Calculated properties

When a neutral K vacancy in KAuO2 [Cmcm] (48-atom cell, from the pure elements) is calculated with r2SCAN meta-GGA, the formation energy is 4.05 eV.
We ran HSE06 hybrid DFT on the point defect v_{Sb} (q = 0) (3-fold site) in Sb3O4Cl [No. 13] (32-atom supercell, referenced to the pure elements) (remark: doubtful: it includes the strain energy of another functional's geometry) and found that its formation energy is 3.97 eV.
When the point defect Se_{Sc} (q = 0) (next to 1 Au and 5 Se) in Sc4AuSe3 [No. 13] (32-atom supercell, referenced to the pure elements) is calculated with HSE06 hybrid DFT (remark: doubtful: it includes the strain energy of another functional's geometry), the formation energy is 1.33 eV.
We ran HSE06 hybrid DFT on the point defect Sr_{Li} (q = 0) in Li2SrSnSe4 [No. 121] (32-atom supercell, referenced to the pure elements) (remark: doubtful: it includes the strain energy of another functional's geometry) and found that its formation energy is 0.34 eV.